First-principles data

We ran RPBE on the (511) surface of FeCo2Ni2 in Cmmm (remark: on (511), nearest to Ni) and found that its activation barrier Ea for dissociating gaseous H2 on the surface, calculated with the RPBE functional is 0.15 eV. When the NiPt3Zn4 (101) surface in I4/mmm is calculated with RPBE (remark: on the NiPtZn2 side of (101), nearest to Ni), the activation barrier Ea for dissociating gaseous H2 on the surface, calculated with the RPBE functional is 0.14 eV. When the Ti2TaC3 (01-12) surface in P-3m1 is calculated with RPBE (remark: on (01−12), next to C and Ti), the activation barrier Ea for dissociating gaseous H2 on the surface, calculated with the RPBE functional is 0.75 eV, the DFT-RPBE transition state energy for dissociative chemisorption of H2 is 0.75 eV and the final-state energy EFS for H2 dissociation (adjacent fragments, RPBE) is 0.68 eV. When the TiPt2Zn (112) surface in I4/mmm is calculated with RPBE (remark: on (112), next to Ti), the activation barrier Ea for dissociating gaseous H2 on the surface, calculated with the RPBE functional is 0.34 eV, the dissociation barrier of adsorbed H2 (RPBE) is 0.44 eV and the DFT-RPBE transition state energy for dissociative chemisorption of H2 is 0.34 eV. We ran RPBE on the (001) surface of V10Re3Fe3Sb2 in I4/mmm (remark: on (001), next to V) and found that its activation barrier Ea for dissociating gaseous H2 on the surface, calculated with the RPBE functional is 1.26 eV, its DFT-RPBE transition state energy for dissociative chemisorption of H2 is 1.26 eV and its final-state energy EFS for H2 dissociation (adjacent fragments, RPBE) is 0.99 eV. We ran RPBE on the Na3Sr2TaO6 (103) surface in Fddd (remark: on (103), nearest to O) and found that its activation barrier Ea for dissociating gaseous H2 on the surface, calculated with the RPBE functional is 0.08 eV and its DFT-RPBE transition state energy for dissociative chemisorption of H2 is 0.08 eV. When a (100) slab of alpha-domeykite (Cu3As) is calculated with RPBE (remark: on (100), nearest to Cu), the activation barrier Ea for dissociating gaseous H2 on the surface, calculated with the RPBE functional is 0.58 eV, the DFT-RPBE transition state energy for dissociative chemisorption of H2 is 0.58 eV and the final-state energy EFS for H2 dissociation (adjacent fragments, RPBE) is -0.24 eV.